Calculated properties

* wurtzite GaN (P63mc), In on Ga's site next to Mn on Ga's site, charge -1, spin 5/2, about Cs symmetry, nucleus: Ga with 4 N at 1.90 to 1.97 Å, 3.17 Å from the atom with the most spin: r2SCAN on HSE06 geometries (remark: the isotropic part lacks core polarization; in a test radical the isotropic part was over 25% off the all-electron value) ⁶⁹Ga isotropic hyperfine coupling 9.59 MHz, dipolar hyperfine coupling T(⁶⁹Ga) (A∥ = A_iso + 2T) 0.62 MHz
* monoclinic Ga2O3, Sb_{Ga} center, charge +1, spin 1/2, on the Ga site with 6 O at a mean 2.00 Å, about Cs symmetry, nucleus: Ga with 4 O at 1.82 to 1.85 Å, 3.42 Å from the atom with the most spin, mean of 2 alike: HSE06 (remark: this charge is never the stable one; the isotropic part lacks core polarization) ⁶⁹Ga isotropic hyperfine coupling 64.4 MHz, dipolar hyperfine coupling T(⁶⁹Ga) (A∥ = A_iso + 2T) 2.55 MHz